The reaction SiH3Cl(g) → SiH2Cl* + H* (dissociative adsorption) at the two atoms of one dimer (bare Si and bare Si) on otherwise Cl-covered Si(001)-2×1 (2.36 nm² cell) was studied in HSE06-D3(BJ)//r2SCAN+rVV10 with a ωB97M-V cluster correction (remark: r2SCAN+rVV10 missed its lab check on barriers), where its activation barrier (from the adsorbed state) equals 0.28 eV, its transition-state energy (relative to the separated reactants) equals -0.41 eV and its reverse barrier equals 2.09 eV. Within r2SCAN with semicore states, a Ga atom (bonded to 4 O at 1.84 to 1.86 Å) in amorphous In-Ga-Zn oxide (In:Ga:Zn = 1:2:1) (defect-free, quenched sample 3) (remark: such values missed their lab check; a learned potential made the glass) is found to have a quadrupole coupling C_Q of ⁷¹Ga of 11.8 MHz. Within r2SCAN+rVV10, the reaction AsH3(g) → AsH2* + H* (dissociative adsorption) at the two atoms of one dimer (bare Si and bare Si) on clean 2×1-reconstructed Si(001) surface with one As atom at the nearest like surface site to which the reaction site is not bonded (2.36 nm² surface cell) is found to have a zero-point correction to the transition-state energy (relative to the separated reactants) of -0.01 eV and a zero-point correction to the reaction energy (from the separated reactants to the product) of 0.06 eV. initially bare amorphous InGaZnO4, after adsorbing 15.5 H per nm² (1.16 nm² cell) was studied in r2SCAN+rVV10 (remark: a rebuilt layer, which a real surface needn't reach; electrons probably enter the slab's conduction band, so it's sensitive to the cell and method; one patch of a glass that a learned potential made), where its mean Bader charge before the modification (surface Zn bonded to 1 H of the added atoms) equals 1.28 e, its mean Bader charge after the modification (surface Zn bonded to 1 H of the added atoms) equals 1.19 e, its mean length of the intact back bonds to O before the modification (surface Zn bonded to 1 H of the added atoms) equals 1.900 Å and its mean length of the intact back bonds to O after the modification (surface Zn bonded to 1 H of the added atoms) equals 1.989 Å. Within r2SCAN+rVV10, the reaction O-H* + SiH3(NMe2) → O-SiH3* + HNMe2 (first ligand exchange) on α-cristobalite SiO2(101) with a single-silanol surface concentration of 4.9 × 10¹⁴ cm⁻² (1.63 nm² supercell) is found to have a highest occupied level of the slab (after the step, with any gaseous product gone, relative to vacuum) of -7.95 eV, a lowest unoccupied level of the slab (after the step, with any gaseous product gone, relative to vacuum) of -1.44 eV and a change in the cell's outward dipole (after the step, with any gaseous product gone, from the surface before the step) of 0.21 e Å. Within r2SCAN meta-GGA, an In atom (bonded to 5 O; 2.51 Å from the defect) at an O vacancy holding one H (charge +1; as H on metal; the missing O was bonded to 4 In; nearest metals In at 2.2 Å, In at 2.2 Å, In at 2.5 Å, In at 3.1 Å and Zn at 3.4 Å) in amorphous oxide with a metal composition of In:Ga:Zn = 10:1:1 (remark: not checked against measurements; a learned potential made the glass; without the cell's charged background, about 0.2 eV higher per unit of positive charge; with the core hole its sign may differ) is found to have an initial-state In 1s binding-energy shift (relative to its element's mean in the defect-free film) of 0.19 eV and an initial-state In 1s binding-energy shift (relative to the same atom without the defect) of 0.16 eV. Ta (space group Im-3m) (in tension along [110], other stresses relaxed) was studied in r2SCAN meta-GGA (remark: past the first instability in r2SCAN), where its true tensile stress (at 10% tensile strain) equals 13.9 GPa, its true tensile stress (at 12.5% tensile strain) equals 18.2 GPa, its true tensile stress (at 15% tensile strain) equals 22.4 GPa, its true tensile stress (at 17.5% tensile strain) equals 25.8 GPa, its true tensile stress (at 20% tensile strain) equals 28.1 GPa and its true tensile stress (at 22.5% tensile strain) equals 30.5 GPa. Within PBEsol + Landauer transport, N at the Σ3 (111)[1-10] symmetric tilt grain boundary in bcc Mo (interstitial, 5.82 solute atoms per nm²) (remark: the same calculation in r2SCAN missed its lab check on pure metals' clean boundaries) is found to have a specific resistance added to the clean boundary's of 0.274 fΩ m², a specific resistance of 1.04 fΩ m², a mean electron reflection probability of 56.6 % and a Landauer conductance per area of 0.5424 ×10¹⁵ S/m². A C atom (bonded to H, 2 C and Mg; one of 5 alike) of intact adsorbed MgCp2 on Ru(0001) slab with an ordered (2×2) overlayer of O adatoms in threefold hcp positions (¼ monolayer) (at a coverage of 0.99/nm²) was studied in r2SCAN+rVV10 (remark: partly dissociated, with a bond stretched by over 18%), where its bond length C-H equals 1.08 Å, its shortest bond length C-C equals 1.40 Å, its longest bond length C-C equals 1.43 Å, its bond length C-Mg equals 2.39 Å and its height above the adsorbate-free surface's top heavy atom equals 3.3 Å. An O vacancy (V_O) in θ-alumina (space group C2/m, No. 12) (charge -1, spin 1/2, on the O site with 3 Al at a mean 1.79 Å, about Cs symmetry, nucleus: Al with 3 O at 1.81 to 1.88 Å and 1 Al at 2.46 Å, 3.04 Å from the atom with the most spin, mean of 2 alike) was studied in DD-PBE0 on HSE06 geometries (remark: the isotropic part lacks core polarization), where its isotropic ²⁷Al hyperfine coupling a equals 164 MHz and its axial ²⁷Al hyperfine coupling b (A∥ = a + 2b) equals 23.8 MHz. Within r2SCAN meta-GGA, bcc W(110) with a flat, clean surface (114 Å² surface cell) (remark: not checked against measurements) is found to have a fraction of reflected electrons that keep their in-plane wavevector of 1 and a fraction of electrons reflected into another band of 0.04. Interstitial N paired with Ti substituting for Cu in copper (space group Fm-3m, No. 225) (108-site supercell, pair separation 1.83 Å, 4 common host neighbors, N coordinated by 5 Cu) was studied in PBEsol on rescaled r2SCAN geometries (remark: not checked against measurements), where its binding energy (positive if they attract) equals 1.411 eV. Within HSE06 ΔSCF on r2SCAN+rVV10 geometries, an F atom (in C2F3O2; bonded to C; one of 3 alike) of reacted CF3COOH (split into C2F3O2 (on Hf) and H (on O)) on amorphous HfO2 with a surface OH density of 6.7 nm⁻² (at a coverage of 0.84/nm²) (remark: not checked against measurements; one small patch, and a learned potential made the glass; other products may be lower) is found to have a core-level F 1s binding-energy shift (relative to F bonded to C in gaseous CF3COOH) of -1.35 eV. Within LC-ωPBE-D3(BJ)/SMD//B3LYP-D4 with no outer waters, the aqueous conversion of [La(C2H3O2)(H2O)8]²⁺ (tricapped trigonal prismatic, singlet, ligand bound by 1 carboxyl O) to [La(C2H3O2)(H2O)7]²⁺ (tricapped trigonal prismatic, singlet, ligand bound by 2 carboxyl O) (balanced by liquid water; ligand, in any protonation state: acetate) (remark: not checked against measurements) is found to have a standard Gibbs energy change at 25 °C of -11.1 kJ/mol. Within r2SCAN meta-GGA, an O atom (bonded to 2 In and 2 Zn at 1.96 to 2.13 Å) in amorphous oxide with a metal composition of In:Ga:Zn = 1:1:4 (quenched sample no. 1, free of defects) (remark: such values missed their lab check; a learned potential made the glass; the sign means little, as η is near 1) is found to have a quadrupole coupling C_Q of ¹⁷O of 2.89 MHz and a field-gradient asymmetry η of 0.90. the transition state in the aqueous cleavage of the Ge-Ge bond of Ge(GeH3)(SiH3)(OH)-GeH3 (a cluster model of SiGe) by water (3 further explicit waters, in pure water, direct path with no adduct; at this point: Ge-O forms, Ge-Ge breaks and H transfer) was studied in B3LYP-D4/C-PCM, where its Ge-Ge distance (bond to the leaving group) equals 3.410 Å, its magnitude of the imaginary frequency equals 53 cm-1, its Ge-O distance (forming bond) equals 1.950 Å and its angle between the forming bond and the bond to the leaving group equals 71 degrees.